Computed values

Calculations on cobalt incorporated on the aluminum sublattice in luzonite Ga3AlAs4 (chemically ordered alloy) with r2SCAN yield a nearest-neighbour Co–As distance, charge state 0 of 2.34 Å, an off-centre displacement of the Co atom at charge 0 of 0.00 Å, a nearest-neighbour Co–As distance, charge state -1 of 2.37 Å and an off-centre displacement of the Co atom at charge -1 of 0.00 Å.